ordered In0.5Ga0.5Se (P3m1) was studied in LDA, where its theoretical minimum direct band gap equals 0.309 eV. cubic BaMoO3 (at a pressure of 15 GPa) was studied in PET-MAD-S 1.6 (machine-learned potential), where its softest optical mode frequency at q = 0 (negative if unstable) equals 170.1 cm-1.